Calculated properties

G0W0@ωB97X-D3(BJ)//ωB97X-D3(BJ) run on gaseous TeOCl, name: chlorooxotellurium (remark: not checked against measurements) finished: binding energy of occupied level 1 (counted from the highest, with levels of like energy grouped) = 9.2 eV, binding energy of occupied level 2 (counted from the highest, with levels of like energy grouped) = 10.9 eV, binding energy of occupied level 3 (counted from the highest, with levels of like energy grouped) = 11.1 eV, binding energy of occupied level 4 (counted from the highest, with levels of like energy grouped) = 11.3 eV, binding energy of occupied level 5 (counted from the highest, with levels of like energy grouped) = 11.9 eV, binding energy of occupied level 6 (counted from the highest, with levels of like energy grouped) = 12.3 eV
G0W0@ωB97X-D3(BJ)//ωB97X-D3(BJ) run on gaseous RuH2(CO)4, name: tetracarbonyldihydridoruthenium (remark: not checked against measurements) finished: binding energy of occupied level 1 (counted from the highest, with levels of like energy grouped) = 9.8 eV, binding energy of occupied level 2 (counted from the highest, with levels of like energy grouped) = 10.0 eV, binding energy of occupied level 3 (counted from the highest, with levels of like energy grouped) = 10.2 eV, binding energy of occupied level 4 (counted from the highest, with levels of like energy grouped) = 11.0 eV, binding energy of occupied level 5 (counted from the highest, with levels of like energy grouped) = 14.8 eV, binding energy of occupied level 6 (counted from the highest, with levels of like energy grouped) = 15.8 eV